Simulation summary

PBEsol+U run on rocksalt hafnium carbide finished: density of states within about 0.4 eV of the Fermi level = 0.142 states/eV per atom
LDA run on intermetallic Pt3Al in Pm-3m, Be_Al defect, 1 in 8 finished: density of states within about 0.4 eV of the Fermi level = 0.628 states/eV per atom
BEEF-vdW run on intermetallic Sr2AgGa in Amm2 finished: density of states within about 0.4 eV of the Fermi level = 0.800 states/eV per atom
r2SCAN run on Al3NiCoIrZr3 in P3 finished: density of states within about 0.4 eV of the Fermi level = 0.511 states/eV per atom
r2SCAN run on Sn5Ge4Si3 in Cm, Si_Sn⁰ defect (next to 1 Ge, 1 Si and 2 Sn), 36-atom cell finished: density of states within about 0.4 eV of the Fermi level = 0.098 states/eV per atom
HISS run on calcium lanthanum selenide (CaLa3Se4) in Pm-3m, Se_Ca⁰ defect, 32-atom cell finished: density of states within about 0.4 eV of the Fermi level = 0.254 states/eV per atom
PBEsol run on copper manganese gallium selenide (CuMnGaSe3) in P1 finished: density of states within about 0.4 eV of the Fermi level = 0.172 states/eV per atom, spin polarisation near the Fermi level = -53.31 %, largest spin moment on one atom = 4.161 μB
r²SCAN+rVV10 run on tantalum manganese selenide (Ta3MnSe8) in Imm2 (remark: not the ground state) finished: density of states within about 0.4 eV of the Fermi level = 0.391 states/eV per atom, spin polarisation near the Fermi level = -24.32 %, largest spin moment on one atom = 3.141 μB
rev-vdW-DF2 run on Mo3ZrS6Te2 in P3m1, Mo_Te⁰ defect (site 1 of 2), 36-atom cell finished: density of states within about 0.4 eV of the Fermi level = 0.406 states/eV per atom
r2SCAN run on intermetallic V2CuAl in P4/mmm, Al_Cu⁰ defect, 32-atom cell finished: density of states within about 0.4 eV of the Fermi level = 0.707 states/eV per atom
PBEsol run on intermetallic V3Co in Pm-3n, Fe_V defect, 1 in 24 (remark: doubtful: the average over energy may be far from the value at the Fermi level itself, and can even change the other way) finished: density of states within about 0.4 eV of the Fermi level = 1.115 states/eV per atom
r2SCAN run on L11 CuAu, Ni_Au defect, 1 in 16 finished: density of states within about 0.4 eV of the Fermi level = 0.320 states/eV per atom
r2SCAN run on LaSc3Al8 in P3m1 finished: density of states within about 0.4 eV of the Fermi level = 0.537 states/eV per atom
LDA run on beta-molybdenum diboride, Pb_Mo defect, 1 in 8 finished: density of states within about 0.4 eV of the Fermi level = 0.303 states/eV per atom
PBEsol run on Mo4BSi in P4/mcc finished: density of states within about 0.4 eV of the Fermi level = 0.706 states/eV per atom
PBEsol run on sodium lithium iron phosphide (NaLiFe2P2) in P4mm, Sb_P defect (site 2 of 2), 1 in 8 finished: density of states within about 0.4 eV of the Fermi level = 0.581 states/eV per atom